Task: estimate the r²SCAN+D3(BJ) result for SnHfS4 (space group P3m1) (+1.5% strain applied along the [1-100] axis).
Answer: strain energy 2.107 meV atom⁻¹ and uniaxial normal stress (compression negative) 1.962 GPa

Task: estimate the MACE-MPA-0 (machine-learned potential) result for MoSi2-type AlAu2 ((001) biaxial strain, ε∥ = +1%, ε⊥ = 0).
Answer: strain energy 2.800 meV atom⁻¹ and average in-plane stress (tensile positive) 2.587 GPa

Q: What does GFN1-xTB (tight binding) give for Al3P2As (space group P3m1) ((0001)-plane biaxial strain: +0.75%)?
A: The strain energy is 1.083 meV atom⁻¹ and the average in-plane stress (tensile positive) is 1.056 GPa.

Task: estimate the DFT (LDA) result for GaAs (space group P42/mnm) ((001)-plane biaxial strain: +3.6%).
Answer: strain energy 23.88 meV atom⁻¹ and average in-plane stress (tensile positive) 4.253 GPa

Task: estimate the vdW-DF result for PtHgCl6 (space group C2/m) (+1.5% strain applied along the [001] axis).
Answer: strain energy 0.451 meV atom⁻¹ and uniaxial normal stress (compression negative) 0.345 GPa

Task: estimate the DFT-PBEsol result for In2SbGaAlAs5 (space group Cm) (uniaxial strain ∥ [001]: +4.5%, transverse dimensions constant).
Answer: strain energy 13.54 meV atom⁻¹ and uniaxial normal stress (compression negative) 3.598 GPa

Task: estimate the PET-OMat-S (machine-learned potential) result for Ga2Al2N3P (space group P3m1) (-0.8% biaxial strain in the (0001) plane).
Answer: strain energy 1.394 meV atom⁻¹ and average in-plane stress (tensile positive) -2.169 GPa

Task: estimate the DFT-PBEsol result for CsScGeBr6 (space group P312) (+1.5% shear strain between [11-20] and [0001]).
Answer: strain energy 0.133 meV atom⁻¹ and shear stress 0.074 GPa

Task: estimate the PET-OMat-S (machine-learned potential) result for SnCdAg2S4 (space group Pm) (+3% strain applied along the [100] axis).
Answer: strain energy 3.928 meV atom⁻¹ and uniaxial normal stress (compression negative) 1.685 GPa

Task: estimate the DFT-PBEsol result for Nb2SrBa3O9 (space group P-3m1) ((0001) biaxial strain, ε∥ = +2.4%, ε⊥ = 0).
Answer: strain energy 13.79 meV atom⁻¹ and average in-plane stress (tensile positive) 5.609 GPa

Q: What does DFT-r2SCAN give for zinc-blende BeS (space group F-43m) ((110)-plane biaxial strain: +1.5%)?
A: The strain energy is 4.329 meV atom⁻¹ and the average in-plane stress (tensile positive) is 3.242 GPa.

Task: estimate the DFT-r2SCAN result for Cu2HgSnTe4 (space group I-42m) (+1.5% shear strain between [110] and [001]).
Answer: strain energy 0.596 meV atom⁻¹ and shear stress 0.418 GPa